Computed values

Sc$_{2}$Se$_{2}$Te, 2D slab | DFT (PBEsol) (remark: doubtful) | electron affinity (EA): 4.93 eV